Computed values

ScZrPd4Ga2 in #187 by r2SCAN+SOC → N(E) within ~0.4 eV of E_F 0.536 states/eV per atom
InGaAlAs3 in #5, bismuth substituting for arsenic (Bi_{As}) (next to 1 Al, 1 Ga and 2 In), 1 of 18 replaced by MACE-MPA-0 (machine-learned potential) → substitution energy E_sub 1.19 eV
Hf2Pt2InSb in #122 by PBEsol → incompressibility 150 GPa
BaSeS in Cmcm, sheet, 2 layers by rev-vdW-DF2 → calculated electronic band gap 0.91 eV
Sb2Te5 in #12, nanosheet, 3-layer stack by HSE06+D3(BJ) → calculated smallest valence-to-conduction band gap at the same k-point 0.883 eV
cristobalite-type GeO2 in #92, gallium substituting for germanium (Ga_{Ge}), 1 of 8 replaced by HISS → calculated largest gap near E_F 4.975 eV, calculated highest occupied to lowest unoccupied eigenvalue gap 0.880 eV, net spin magnetisation per cell 1 μ_B, highest spin moment of any atom 0.396 μ_B [observed: undoped GeO2 (amorphous): optical gap = 5.63 eV]
(10-10) Co4ZnGa3 surface in #166, t_film = 4.6 Å by HSE06 → net magnetic moment μ 0.73 μ_B/atom
Pd4Au3Sn2 in #12 by r²SCAN → unit-cell edge length a 8.661 Å, lattice parameter b 4.170 Å, unit-cell parameter c 8.666 Å, ρ_calc 13.64 g/cm³, mean nearest-neighbour (NN) spacing 2.772 Å, β (conventional cell) 102.8 degrees
(010) PbCd2ZnSe4 surface in #8, t_film = 6.4 Å by HSEsol (remark: doubtful: it includes the strain energy of another functional's geometry) → E_surf 0.24 J/m2
Pb2CdO2I2 in C2/m, sheet, 1 layer by r2SCAN+rVV10 → valence band maximum below the vacuum level 5.89 eV
Ti5Te4 in I4/m, Co substituting for Ti (7-fold site), 1 in 15 by PBEsol → substitution energy E_sub 1.58 eV
Sr2Zr2Sb2OF2 in #139 by SevenNet-0 (machine-learned potential) → Hill shear modulus 31.87 GPa, Young's modulus (Voigt–Reuss–Hill average) 83.74 GPa, second-order elastic constant C11 181.1 GPa, second-order elastic constant C12 97.86 GPa, second-order elastic constant C13 47.03 GPa, second-order elastic constant C33 62.25 GPa
Ta3Nb4C7 in #166, phosphorus substituting for carbon (P_{C}) (site 2 of 4), 4.76% P-doped by r2SCAN+SOC → N(E) within ~0.4 eV of E_F 0.333 states/eV per atom
CsNiC3N3S3 in #14, neutral nitrogen monovacancy (V_{N}) (site 2 of 3), 44-atom supercell by r2SCAN+SOC → net spin magnetisation per cell 6.997 μ_B, highest spin moment of any atom 1.592 μ_B, largest absolute orbital contribution to an atom's magnetic moment 0.078 μ_B
Ti4CrWGa4 in #83 by AM05 → net magnetic moment μ 0.25 μ_B/atom
(110) RuNbO4 surface in #109, t_film = 9.6 Å by PBEsol (remark: doubtful) → E_surf 1.39 J/m2
B11 TiAg in P4/nmm, (101) surface, 8.1 Å film by HISS → workfunction 4.19 eV
WCr2, slab model of the (001) surface, approximately 13 Å thick, with V on the outermost Cr sites by PBEsol+DMFT → calculated electronic band gap 0.00 eV
WVS3Se in #156, antimony substituting for sulfur (Sb_{S}) (site 1 of 6), 1 of 18 replaced by r2SCAN+D3(BJ)-ATM → N(E) within ~0.4 eV of E_F 0.297 states/eV per atom, spin polarization near E_F -35.43 %, net spin magnetisation per cell 6.576 μ_B, highest spin moment of any atom 0.989 μ_B
(10-10) ScZrIn surface in #194, t_film = 17.3 Å by PBEsol (remark: doubtful: the cells may differ in a second way, such as a distortion that only some of them made, so their differences needn't come from the stated change) → E_surf 1.50 J/m2
(100) Sc2Cu2Zn surface in #127, t_film = 10.5 Å by mBEEF → workfunction 3.22 eV
Zn3In2Ge3N8 in #35, neutral indium monovacancy (V_{In}) (site 2 of 2), 32-atom supercell by LDA → N(E) within ~0.4 eV of E_F 0.237 states/eV per atom
FrAlPo2 in C2/c by HSE12 → calculated smallest valence-to-conduction band gap at the same k-point 2.428 eV
(0001) Mo3InS3 surface in #176, t_film = 8.8 Å by r²SCAN → E_surf 0.96 J/m2
SrAuZnGa2 in I-4m2 by r²SCAN → unit-cell edge length a 4.446 Å, unit-cell parameter c 10.53 Å
Sn3Si2 in #8, aluminum substituting for silicon (Al_{Si}) (next to 1 Si and 3 Sn), 1 of 12 replaced by PBEsol → substitution energy E_sub 0.15 eV
Mo4TeSe2S5, nanosheet by sX-LDA (remark: doubtful) → EA 4.05 eV
(010) Rb3Li2I5 surface in #71, t_film = 9.1 Å by r2SCAN+D3(BJ)-ATM (remark: doubtful: the cells may differ in a second way, such as a distortion that only some of them made, so their differences needn't come from the stated change) → E_surf 0.18 J/m2
Hg4SrZn3O8 in #166 by PBEsol → cell volume per atom 14.7 Å³/atom
Cd4ZnTe5 in Cm, (010) surface, 4.5 Å film by PBEsol → valence band maximum below the vacuum level 5.37 eV
PtN2 in #205, vanadium substituting for platinum, 1 of 8 replaced by r2SCAN-L (remark: doubtful: the moment doesn't fit the electron count, so bands are partly filled on this k-mesh) → net spin magnetisation per cell 1.281 μ_B, highest spin moment of any atom 1.449 μ_B
Ta3V2Mo3 in #71 by HSE12s → calculated electronic band gap 0.00 eV